Simulation summary

With r²SCAN, we obtain for Cs$_{2}$LiVO$_{4}$ in Cmc2$_{1}$, no. 36 an enthalpy of formation of -2.45 eV per atom.